compound, space group, system, method, remark, result
ScHfZr₂N₄, "P2/m, No. 10", "neutral hafnium antisite on the scandium site, 32-atom simulation cell", DFT (r2SCAN), -, average displacement of first-nearest-neighbor atoms away from the defect site -0.016 angstrom; greatest distance moved by any host atom 0.034 angstrom
PtAgBi2, P-3m1, "(10-10) surface, 7.7 Å film", mBEEF, doubtful, work function Φ 4.36 eV
ZrNbMo, "Imma, No. 74", "neutral niobium antisite on the zirconium site, 36-atom simulation cell", DFT-PBEsol, -, "near-Fermi-level density of states (DOS, window half-width ≈ 0.4 eV) 0.991 states/eV per atom"
Cu14ZnSn, Amm2, "neutral Cu vacancy (site 1 of 7), 48-atom cell, from the pure elements", DFT-PBEsol, -, E_form 1.33 eV
YScAl2, P4/mmm, -, DFT (r2SCAN), -, bulk modulus B 72 GPa
HfRh₃Ge₂, "P6₃/mmc, No. 194", "neutral rhodium vacancy (14-fold site), vs. pure elements, 36 atoms/cell", r2SCAN+D3(BJ), -, E_form 2.09 eV
Cd4HgTeSSe3, Pm, -, DFT-PBEsol, -, "energy of mixing ΔE_mix (reference states: Cd₄HgS₂Se₃ and Cd₄HgTe₂Se₃, both in space group R3m) 0.644 meV/atom"
Cu₅Sn, "F4̄3m, No. 216", -, r2SCAN+D3(BJ)-ATM, -, "near-Fermi-level density of states (DOS, window half-width ≈ 0.4 eV) 0.371 states/eV per atom"
Mg₃Sn₂ZnO₆, "Pm, No. 6", "substitutional nitrogen impurity at the oxygen site (next to 1 Mg and 3 Sn), 1 of 24 replaced", HSE06+D3(BJ), doubtful: it includes the strain energy of another functional's geometry, substitution energy E_sub 4.25 eV
SnSi₂Ge₃, "C2/m, No. 12", -, hybrid DFT (HSE06), -, calculated lowest direct band-gap energy E_dir 0.453 eV; directionally averaged hole effective mass (harmonic mean) 0.119 mₑ
Co₂AgCu, "R3̄m, No. 166", -, DFT-PBEsol, -, bulk modulus B 174 GPa
HfZr₃CN₃, "P4mm, No. 99", -, DFT (r2SCAN), -, atomic volume 12.2 Å³ per atom